First-principles data

r2SCAN with HSE06's shift run on a-Al0.64Si0.36O1.68 (remark: a learned potential made the glass) finished: calculated Tauc-plot optical bandgap = 6.11 eV, refractive index at a wavelength of 633 nm = 1.609
r2SCAN with HSE06's shift run on amorphous Nb61Si29Te10 oxide (remark: a learned potential made the glass) finished: calculated Tauc-plot optical bandgap = 4.23 eV, refractive index at a wavelength of 633 nm = 1.935
r2SCAN with HSE06's shift run on a-Te0.84Ge0.16 (remark: a learned potential made the glass; this method failed a lab check: Tauc gap, between like materials) finished: calculated Tauc-plot optical bandgap = 0.576 eV
r2SCAN with HSE06's shift run on amorphous Ti60Si25Zr15 oxide (remark: a learned potential made the glass) finished: calculated Tauc-plot optical bandgap = 4.28 eV, refractive index at a wavelength of 633 nm = 2.104